rhombohedral cadmium metastannate
functional: r2SCAN
shear elastic modulus: 49 GPa
Young's modulus: 134 GPa

yttrium pentaphosphide [P21/m]
functional: r2SCAN+rVV10
shear elastic modulus: 47.1 GPa
Young's modulus: 116 GPa

Mg2HgZnSe4 [I-42m]
functional: r2SCAN+rVV10
shear elastic modulus: 18 GPa
Young's modulus: 49 GPa

Th2SnN2 [I4/mmm]
functional: r2SCAN
shear elastic modulus: 35 GPa
Young's modulus: 88 GPa

cubic lanthanum gallium oxide
functional: r2SCAN
shear elastic modulus: 116 GPa
Young's modulus: 291 GPa

AgGa(SO4)2 [C2/m]
functional: r2SCAN+rVV10
shear elastic modulus: 33 GPa
Young's modulus: 85 GPa

Sr3Ga4O9 [P-1]
functional: r2SCAN
shear elastic modulus: 32 GPa
Young's modulus: 84 GPa

Co2GaSn [Fm-3m]
functional: r2SCAN
shear elastic modulus: 55 GPa
Young's modulus: 149 GPa